amorphous H40Si33N17O10 at 2.318 g/cm³ / r2SCAN+rVV10 (remark: a learned potential made the glass) / Young's modulus: 89.5 GPa / mean bond length: 1.774 Å / formation energy: -0.705 eV/atom / pressure: 6.6 GPa